We ran HSE06-D3(BJ)//r2SCAN+rVV10 on the etch step (*Ge)2GeBr2 + HCl(g) → (*Ge)GeBr2Cl + *GeH (HCl breaking the Ge-Ge back bond; once the site has reacted with 1 Br2) on Ge(111) with every top Ge atom bearing a single Br (periodic surface cell, 1.25 nm² in area) (remark: not checked against measurements; an adsorbed atom starts beneath the surface; includes the strain of a crowded layer; other bonds change too; the path was followed in a higher electronic state) and found that its energy of reaction, separated reactants to product is -1.39 eV.
When an O monomer on bare NiAl(110) is calculated with RPBE (remark: not checked against measurements), the energy of adsorption from the free atom (negative for stable adsorption) is -5.585 eV.
We ran r2SCAN on Si-site Ni at the Si-core 90° partial (Shockley type, basal plane) in silicon carbide (SiC) (P63mc) (4H polytype, Burgers vector 1/3⟨1-100⟩, line along ⟨11-20⟩, glide plane (0001), core structure: glide set, with the single-period reconstruction, one defect per 12.3 Å of line) (remark: not checked against measurements) and found that its Fermi level above the bulk VBM at which the defect at the core changes between charge states +2 and +1 is 0.57 eV, its Fermi level above the bulk VBM at which the defect at the core changes between charge states +1 and 0 is 0.82 eV, its Fermi level above the bulk VBM at which the defect at the core changes between charge states 0 and -1 is 1.24 eV, its bulk defect level (+1/0) above E_v is 0.33 eV, its bulk defect level (0/-1) above E_v is 0.77 eV and its bulk defect level (-1/-2) above E_v is 2.13 eV.
We ran HSE06 on Al on Si's site next to Ga on Si's site in diamond cubic Si (Fd-3m) (net spin 1 μB at charge -1 and 0 μB at charge -2) (remark: the pair isn't bound at some charges; such values missed their lab check) and found that its Franck–Condon relaxation energy in charge state -1 after a vertical transition from charge state -2 is 0.20 eV, its Huang–Rhys factor on the q = -1 potential energy surface, starting from the q = -2 structure is 8.2, its ħω_eff, charge state q = -1, along the -1/-2 configuration coordinate is 24 meV, its Franck–Condon relaxation energy in charge state -2 after a vertical transition from charge state -1 is 0.22 eV, its Huang–Rhys factor on the q = -2 potential energy surface, starting from the q = -1 structure is 7.7 and its ħω_eff, charge state q = -2, along the -1/-2 configuration coordinate is 28 meV.
When the gas-phase complex formed between TaF5 and CH3C(O)OH before protolysis releases HF and leaves Ta(CH3C(O)O)F4 (calculated as a singlet) is calculated with PBE0-D3(BJ)//ωB97X-D3(BJ) (remark: not checked against measurements), the relative enthalpy ΔH at 298 K (isolated reactants taken as zero) is -118.1 kJ/mol.
When the reaction Si-Si + CH3OH → Si-OCH3 + H-Si of one molecule with one Si-Si bond in amorphous H12Si108 (a-Si:H, 10 at.% H) (at a 2.36 Å bond chosen as representative, where the Si under attack is bound to 4 Si and the departing Si to 4 Si, the latter's back bonds at 88°, 102° and 111° to the bond) is calculated with r2SCAN on r2SCAN+rVV10 geometries (remark: barely checked against measurements; a learned potential made the glass; some cells of the glass have a lower form; probably about 0.2 eV too low, to judge by coupled cluster on molecules; the highest of 3 saddles), the barrier height ΔE‡ relative to the infinitely separated molecule and glass is 3.33 eV.
We ran r2SCAN on an O atom (bonded to 1 Ga and 3 Zn; 3.14 Å from the defect) at an O vacancy holding one H (charge +1; as H on metal; the missing O was bonded to 4 Zn; nearest metals Zn at 1.8 Å, Zn at 1.9 Å, Zn at 2.6 Å, Zn at 2.7 Å and Zn at 3.1 Å) in amorphous Ga-Zn-O with Ga:Zn = 1:5 (remark: such values missed their lab check; a learned potential made the glass) and found that its C_Q(¹⁷O) is -3.50 MHz and its asymmetry parameter η of the electric field gradient tensor is 0.85.
We ran r2SCAN on r2SCAN+rVV10 geometries on the reaction Ge-Ge + HCl → Ge-Cl + H-Ge of one molecule with one Ge-Ge bond in amorphous GeSe (at one 2.5 Å bond picked as typical, with the attacked Ge bonded to 3 Se and 1 Ge, and the leaving Ge to 4 Ge at angles of 82°, 107° and 112° to the bond) (remark: the same calculation in r2SCAN+rVV10 missed its lab check on reaction energies; a learned potential made the glass) and found that its energy of reaction from the separated gas molecule and glass, negative when energetically favored is 0.38 eV.
We ran HSE06 on a germanium dangling bond back-bonded to three germanium atoms near the interface of HfO2 with Ge(001) (0.7 Å into the Ge from interface 2, the lower (001) face of Ge against HfO2, total charge 0, reaction: among the atoms of Ge• + HCl, a step that breaks Ge-Ge, Hf-O and O-H and forms Ge-H and Hf-Cl) (remark: one path at one site in one model; an end point may not be fully relaxed; the path dips below its end; the products have a lower arrangement; not checked against measurements) and found that its reaction energy ΔE_r (E_FS − E_IS) is 2.12 eV.
When Si on Hf's site next to W on Hf's site in HfZrO4 (Pc) (polar orthorhombic phase, Hf and Zr in alternate (001) planes, charge +2) is calculated with r2SCAN, the Bader charge on a single O atom at 2.9 Å from the defect centre, the higher of 2 distinct values there is -1.29 e, the q_Bader(O) averaged over 2 atoms 3.2 Å from the defect center is -1.25 e, the atoms-in-molecules (AIM) charge of one oxygen atom 3.4 Å from the defect's center is -1.28 e, the atoms-in-molecules (AIM) charge of one oxygen atom 3.6 Å from the defect's center is -1.47 e, the atoms-in-molecules (AIM) charge of one oxygen atom 3.8 Å from the defect's center is -1.18 e and the atoms-in-molecules (AIM) charge of one oxygen atom 4.2 Å from the defect's center is -1.30 e.
When copper iodide (CuI) (F-43m) (sheared along [11-2] on (111), cell otherwise free to relax) is calculated with RPBE, the Cauchy shear stress at 1.4% shear strain is 0.14 GPa, the Cauchy shear stress at 3.5% shear strain is 0.34 GPa, the Cauchy shear stress at 7% shear strain is 0.66 GPa, the Cauchy shear stress at 10.5% shear strain is 0.94 GPa, the Cauchy shear stress at 14% shear strain is 1.19 GPa and the Cauchy shear stress at 17.5% shear strain is 1.40 GPa.
We ran ωB97M-V/SMD//B3LYP-D4 on the first intermediate in the aqueous cleavage of the Si-N bond of Si(NHSiH3)3-NH2 (a cluster model of silicon nitride) by HO2⁻ (keeping its O-O bond) (3 further explicit waters, etchant at 1 mol/L, associative path; at this point: adduct) and found that its Wiberg index of the Si–O bond just formed is 0.38.
When the reaction Si-O + HCl → Si-Cl + H-O of one molecule with one Si-O bond in Al2SiO5 with an amorphous structure (single typical site: bond length 1.63 Å, Si under attack with 4 O neighbors, departing O with 2 Si neighbors and a bond angle of 137°) is calculated with r2SCAN on r2SCAN+rVV10 geometries (remark: barely checked against measurements; a learned potential made the glass; other bonds change too; probably about 0.2 eV too low, to judge by coupled cluster on molecules; the search is unsure in glasses with a metal; includes a lasting rearrangement of the glass), the barrier height ΔE‡ relative to the infinitely separated molecule and glass is 2.10 eV.
We ran PBE0-D3(BJ)//ωB97X-D3(BJ) on the gas-phase dissociative ionization e⁻ + TiCl4(py) → TiCl3(py) + Cl⁺ + 2 e⁻ (py: pyridine) (remark: not checked against measurements) and found that its reaction threshold energy from thermochemistry at 0 K is 15.98 eV.
We ran PBE0-D3(BJ) on r2SCAN+rVV10 geometries on the reaction Ta-N + CH3OH → Ta-OCH3 + H-N of one molecule with one Ta-N bond in Ta3N5 with an amorphous structure (one typical site with d(Ta–N) = 2.09 Å, CN(attacked Ta) = 5 N, CN(leaving N) = 4 Ta, ∠Ta–N–Ta = 97°, 99° and 148° to this bond) (remark: a learned potential made the glass) and found that its calculated band gap at Γ of the host cell before the molecule is added is 3.05 eV.
When a Ga atom (bonded to 4 O; 2.98 Å from the defect) at an O vacancy with two H 4.0 and 5.8 Å away (charge +2; as one H on metal and a hydroxyl; the missing O was bonded to 3 Ga; the metals nearest to the vacant site are Ga at 2.1 Å, Ga at 2.2 Å, Ga at 2.6 Å, Ga at 2.8 Å and Ga at 3.0 Å) in amorphous In-Ga-O with In:Ga = 1:5 is calculated with HSE06 on r2SCAN geometries (remark: such values missed their lab check; a learned potential made the glass; includes a lasting rearrangement of the glass; the sign means little, as η is near 1), the ⁷¹Ga C_Q is -19.5 MHz.
When an O atom (bonded to 3 In; 3.46 Å from the defect) at an O vacancy (charge 0; the missing O was bonded to 3 In and 1 Zn; nearest metals In at 1.8 Å, In at 2.0 Å, Zn at 2.5 Å, In at 2.7 Å and In at 3.5 Å) in amorphous In-Zn-O with In:Zn = 1:3 is calculated with r2SCAN (remark: not checked against measurements; a learned potential made the glass; it may ionize in a larger cell; with the core hole its sign may differ), the O 1s XPS binding energy shift (initial-state approximation) referenced to the mean of all O sites in the defect-free film is -0.48 eV and the initial-state O 1s core-level binding energy shift relative to the same atom in the defect-free structure is 0.04 eV.
We ran rev-vdW-DF2 on the band of the torsion of OH bonded to Si (mixed with the bend of OH bonded to Hf; the lower in wavenumber of 2 such; one mode per cell) at the reacting site after the step Hf-O-H* + GaMe3 → Hf-O-GaMe2* + CH4 (earlier: HfCl4 binds at O-H and loses Cl as HCl, then H2O replaces the grafted group's Cl with OH, releasing HCl (three times)) on α-cristobalite SiO2(101) slab bearing 4.9 single silanols (≡Si-OH) per square nanometer of surface (computational cell 1.6 nm² in area) (remark: such values missed their lab check in r2SCAN+rVV10; the product may have lower forms) and found that its wave number (harmonic) is 774 cm⁻¹.
When a complex of a Ca-on-Hf substitution and an O vacancy defect (Ca(Hf)–Vac(O)) in monoclinic hafnia (P21/c) (on O bonded to 3 Hf at 2.08 Å on average, magnetization 0 μB per cell at charge +2 and 1 μB per cell at charge +1, not the lowest-energy form at charge +1) is calculated with DD-r2SCAN (remark: one charge is never the lowest (negative U); the host also self-traps holes; such values missed their lab check), the vertical photoluminescence energy for hole capture at charge +1 is 3.07 eV and the vertical optical transition energy for hole ionization at q = +2 is 5.48 eV.
We ran HSE06 on a •N≡Ga3 dangling bond with an added F, near the interface of Si3N4 on polar-face Al0.25Ga0.75N (depth 1.0 Å in the Al0.25Ga0.75N, N-polar (000-1) face against Si3N4, interface 2) (remark: one site in one model; a lower structure may be missing; the passivant doesn't stay bonded at the defect; the defect moves or rebonds away from this site; its depth differs with its charge; this method missed its lab check) and found that its energy of the -1/-2 transition level relative to the valence-band edge of Al0.25Ga0.75N is 2.05 eV.
We ran HSE06 on a complex of a Be-on-Ga substitution and a Ge-on-Ga substitution (Be(Ga)–Ge(Ga)) in beta-gallium(III) oxide (charge +1, spin 1/2, on the Ga site with 4 O at a mean 1.84 Å and the Ga site with 4 O at a mean 1.84 Å, about C1 symmetry, nucleus: Ge with 4 O at 1.76 to 1.78 Å, part of the defect, 3.35 Å from the atom with the most spin) (remark: the isotropic part lacks core polarization) and found that its ⁷³Ge principal hyperfine coupling constant of smallest magnitude is 0.14 MHz, its ⁷³Ge principal hyperfine coupling constant of intermediate magnitude is 0.32 MHz and its largest-magnitude principal value of the ⁷³Ge hyperfine tensor is 0.33 MHz.
When an O vacancy defect (Vac(O)) in rutile (titania) (charge 0, spin 1, about C1 symmetry, nucleus: O with 3 Ti at 1.87 to 2.00 Å, 9.32 Å from the atom with the most spin) is calculated with HSE06, the ¹⁷O principal hyperfine coupling constant (smallest in magnitude) is 0.23 MHz, the intermediate-magnitude principal value of the ¹⁷O hyperfine tensor is 4.42 MHz, the principal component of A(¹⁷O) with the largest absolute value is 6.01 MHz and the core spin-polarisation contribution to A_iso(¹⁷O) is -0.79 MHz.
When an N dangling bond (backed by two Si) near the interface of Si3N4 on Si(001) (1.6 Å into the amorphous Si3N4 from interface 2, total charge -1, reaction: N-H → bare N + H in a nearby bond) is calculated with r2SCAN + harmonic transition-state theory (remark: one path at one site in one model; the bonds that change differ from those named; the products have a lower arrangement; only H's modes are counted, with one too many at the saddle; no tunnelling; not checked against measurements), the k_H/k_D for the reverse reaction at 125 °C is 1.1 and the k_H/k_D for the reverse reaction at 400 °C is 1.0.
When the gas-phase dissociative ionization e⁻ + BMe2Ph → BMePh + CH3⁺ + 2 e⁻ is calculated with CCSD(T)//ωB97X-D3(BJ) (remark: not checked against measurements), the reaction threshold energy from thermochemistry at 0 K is 14.21 eV.
We ran PBE0-D3(BJ)//ωB97X-D3(BJ) on an intermediate of the gas-phase oxidative addition IrCp + CH4 → IrH(CH3)Cp (triplet, with both the old and the new bonds) (remark: not checked against measurements; strong spin-orbit coupling is left out) and found that its relative enthalpy ΔH at 298 K (isolated reactants taken as zero) is -83.0 kJ/mol.
When GaP (F-43m) at 6.25% Se occupancy of the P site (1.5×10²¹ Se atoms per cm³) (periodic dopants in the neutral charge state, lattice vectors of the r2SCAN-relaxed undoped host) is calculated with r2SCAN (remark: the same calculation in HSE06 missed its lab check), the Δm*_opt/m*_opt due to SOC (rigid-band undoped host, same electron count) is 0.0 %.
When Ge–Ge bond scission in GeH(GeH3)2-GeH3 (Ge cluster model) by aqueous HF2⁻ in the presence of NH4⁺ (with 3 extra waters treated explicitly, 1 mol L⁻¹ preassembled etchant, direct pathway involving no adduct) is calculated with ωB97M-V/SMD//B3LYP-D4 (remark: this method missed its lab check; no saddle was found, so a constrained structure stands in for it), the electronic energy of the first transition state relative to the separated reactants (Ge-F forms and Ge-Ge breaks) is 111.3 kJ/mol.
We ran optB86b-vdW on r2SCAN geometries on dissolved Zn in V2N (P-31m) (rich limits set by the pure elements or spontaneous vacancies, ignoring other compounds) (remark: the same calculation in r2SCAN missed its lab check; this route is in doubt) and found that its equilibrium E_a for V-vacancy-assisted diffusion from the ground-state site, V-rich is 5.32 eV and its activation energy for V-vacancy-mediated diffusion at equilibrium under N-rich conditions, referenced to the most stable site is 3.67 eV.
We ran r2SCAN on the 15 O atoms (those within 4 Å of the defect) at an O vacancy holding one H (charge +1; as H on metal; the missing O was bonded to 1 In and 3 Ga; nearest metals Ga at 1.9 Å, Ga at 1.9 Å, Ga at 2.2 Å, In at 2.3 Å and Ga at 3.4 Å) in amorphous In-Ga-O with In:Ga = 1:2 (remark: not checked against measurements; a learned potential made the glass; without the cell's charged background, about 0.2 eV higher per unit of positive charge) and found that its average initial-state O 1s BE shift vs. the same atoms in the defect-free cell is 0.29 eV.
When water attack on cluster-modeled SiCN (Si(CH3)2(NH2)-NHSiH3) with Si-N bond rupture in aqueous solution (+3 explicit H2O, pure H2O, associative) is calculated with LC-ωPBE-D3(BJ)/SMD//B3LYP-D4 (remark: this method missed its lab check), the ΔG of the reactant complex vs. separated reactants (25 °C) is 15.3 kJ/mol, the Gibbs free energy change for forming the intermediate adduct from the separated reactants at 25 °C is 7.4 kJ/mol, the relative Gibbs energy of TS2 at 25 °C (Si-N cleavage and 2 H transfers, separated reactants set to zero) is 46.5 kJ/mol and the Gibbs free energy change from the separated reactants to the product complex at 25 °C is -15.4 kJ/mol.
When a Mn-on-Cd substitution (Mn(Cd)) in greenockite (cadmium sulphide) (Δμ_i = 0 for all elements, relative to the elemental phases) is calculated with HSE06 (remark: a hybrid suits this metal reservoir poorly; not checked against measurements), the midgap formation energy is -1.38 eV, the preferred defect charge q with the electron chemical potential at mid-gap is 0.00 e and the E_f(q = 0, E_F = E_VBM) is -1.38 eV.
We ran harmonic transition-state theory on optB88-vdW//rev-vdW-DF2 on H loss from SiH3N(CH3)2* to form SiH2N(CH3)2* and H* on the Si-terminated (111) facet of C54-type TiSi2 already bearing 5.9 I adatoms per nm² (slab area 1.36 × 10⁻¹⁴ cm² per cell) (remark: the same calculation in rev-vdW-DF2 missed its lab check on clean surfaces' barriers; an adsorbed state may be short-lived; the layer has a lower arrangement that the search missed; the saddle has no imaginary mode on a rigid slab; the surface itself rearranges; may be too fast, as any rise to the separated fragments isn't counted) and found that its log10 of the rate constant of the forward reaction in s⁻¹ at 200 °C is -1.3, its log10 of the rate constant of the forward reaction in s⁻¹ at 300 °C is 0.6 and its log10 of the rate constant of the forward reaction in s⁻¹ at 400 °C is 1.9.